- tetragonal CaGe2S3 [#139]: LDA E_f -1.00 eV atom⁻¹
- rhombohedral La2Sb2Te3 [#166]: r2SCAN+rVV10 E_f -0.31 eV atom⁻¹
- tetragonal CaAuGa6 [#123]: r2SCAN E_f -0.35 eV atom⁻¹
- monoclinic In3Al2N3P2 [#8]: optB88-vdW (remark: doubtful: it includes the strain energy of another functional's geometry) E_f -0.48 eV atom⁻¹
- orthorhombic YNiAlGa [#36]: AM05 (remark: doubtful: it includes the strain energy of another functional's geometry) E_f -0.67 eV atom⁻¹
- triclinic B2Al3InN6 [#1]: PET-OMAD-S (machine-learned potential) E_f -0.95 eV atom⁻¹
- Y3B [R-3m]: r2SCAN E_f 0.07 eV atom⁻¹
- YCuPb [P63/mmc]: HSE06 E_f -0.52 eV atom⁻¹
- tetragonal MnOsCo6Ga4 [#139]: BEEF-vdW (remark: doubtful: it includes the strain energy of another functional's geometry) E_f -0.08 eV atom⁻¹
- tetragonal CsNa2VO4 [#121]: SCAN+rVV10 E_f -2.42 eV atom⁻¹
- trigonal ScTiPbN [#164], P-3m1 chemical order, 17% hetero-pairs: r2SCAN E_f -1.19 eV atom⁻¹
- tetragonal Al8Pb [#139]: r2SCAN+rVV10 E_f 0.16 eV atom⁻¹